First-principles data

According to G0W0@ωB97X-D3(BJ)//ωB97X-D3(BJ), gaseous Al(allyl)2 (name: bis(allyl)aluminium) (remark: not checked against measurements) has a binding energy of occupied level 19 (counted from the highest, with levels of like energy grouped) of 24.6 eV and a binding energy of occupied level 20 (counted from the highest, with levels of like energy grouped) of 25.6 eV.